When Nb3TaVN5 in Cm (-2% equibiaxial strain in (001)) is calculated with DFT-PBEsol (remark: doubtful: the average over energy may be far from the value at the Fermi level itself, and can even change the other way), the mean density of states in a window of roughly ±0.2 eV centred on EF is 0.146 states/eV per atom.
We ran rSCAN on dipotassium disulfide in P6_3/mmc (input structure: wurtzite (B4)) (remark: doubtful: it includes the strain energy of another functional's geometry) and found that its relative energy vs. the P-62m polymorph is 775.0 meV per atom.
We ran HSE12 on SiCl3 in R-3 (ε_biax = -2.4% in the (0001) plane, all other strains zero) and found that its calculated minimum vertical band gap is 6.953 eV.
When Ag4Hg2Sn2SOTe6 in Cm is calculated with DFT-HSE06, the calculated bandgap is 0.64 eV.